monoclinic ZrO2, Pt_Zr, charge -3, spin 1/2, about C1 symmetry, nucleus: Pt with 4 O at 2.02 to 2.33 Å and 1 Zr at 2.79 Å, part of the defect and with the most spin by r²SCAN on HSE06 geometries (remark: transition-metal guests' couplings missed their lab check; this charge is never the stable one; the orbital term is left out, and may be large; in a test radical the isotropic part was over 25% off the all-electron value) => anisotropic ¹⁹⁵Pt hyperfine coupling constant b (A∥ = a + 2b) -196 MHz
densified SiO2 glass, reaction Si-O + HCl → Si-Cl + H-O of one molecule with one Si-O bond, mean value for 3 representative bonds by rev-vdW-DF2 on r²SCAN+rVV10 geometries (remark: the same calculation in r2SCAN+rVV10 missed its lab check on reaction energies; the glass is a bond-switching model; at some sites the attacked bond doesn't fully break) => reaction energy relative to the gas-phase molecule and the pristine glass (negative = exothermic) 1.88 eV